r2SCAN+rVV10 run on CsMgAlF6 (space group Imma) finished: ΔE_f = -3.80 eV per atom